Task: estimate the PBEsol result for orthorhombic V2Ni2PtPd in Pmm2 ((100)-plane biaxial strain: -1.5%).
Answer: wavenumber of the lowest-lying optical phonon at the Brillouin zone centre (negative if imaginary) 81.44 cm-1